formula	space group	functional	volume [Å³/atom]
CaSr4Si2	No. 12	r2SCAN	35.4
RuPtO4	No. 109	LAK	11.1
SnFe4Se3S2	No. 139	r²SCAN+rVV10	21.2
Au4Ag2Ra	No. 15	r2SCAN	22.8